Computed values

[DFT (r2SCAN)] Y2Ir3CuSi4 in P-4m2: shortest Ir–Si distance = 2.36 Å, shortest Cu–Si distance = 2.42 Å, shortest Y–Ir distance = 3.12 Å
[DFT (r2SCAN)] YAu5Al2 in Immm: shortest Au–Al distance = 2.47 Å, shortest Y–Au distance = 3.18 Å